amorphous In-Ga-Zn-O (In:Ga:Zn = 1:3:2), O atom (neighbours Ga at 1.84 Å (which has 4 O), Ga at 1.88 Å (3 O), Zn at 2.03 Å (4 O), Zn at 2.37 Å (5 O); 2.85 Å from the defect) at an O vacancy (charge +1; the missing O was bonded to 1 In, 1 Ga and 2 Zn; nearest metals Ga at 1.6 Å, Zn at 1.8 Å, In at 2.6 Å, Zn at 2.8 Å and Ga at 3.4 Å) | HSE06 on r2SCAN geometries (remark: a learned potential made the glass; this form is never the stable one in HSE06) | s contribution to the local spin moment in the PAW sphere: 0.006 electrons | p-orbital spin population in the atom's PAW sphere: 0.051 electrons
gas-phase reaction e + CH2FCF2 → C2HF3 + H⁺ + 2e, parent molecule: 1,1,2-trifluoroethyl radical | r2SCAN-D4//ωB97X-D3(BJ) (remark: not checked against measurements) | thermochemical threshold Eth(0 K): 15.58 eV